Compound & Symmetry & Method & Largest screened d-shell local moment in the paramagnetic phase [Bohr magnetons] & Largest unscreened (instantaneous) d-shell local moment [Bohr magnetons] & Quasi-particle mass in units of the bare band mass \\
\hline
Ru$_2$Co & P$\bar{3}$m1, trigonal & PBEsol+DMFT & 0.482 & 1.579 & 1.494 \\
RuIrCu & P4/nmm, tetragonal & PBEsol+DMFT & 0.083 & 1.588 & 1.082 \\